Task: estimate the ωB97X-D3(BJ) result for the vapor-phase conversion of Hf(CH3O)4 and NH2 into Hf(CH3O)3(HCHO) and NH3 by an abstraction mechanism.
Answer: q_Hirshfeld(Hf) in product 1 0.89 e, N-H distance (new bond, second product) 1.01 Å, Mayer bond order (MBO) of the newly formed N–H bond in the second product 1.00 and q_Hirshfeld(N) in product 2 -0.33 e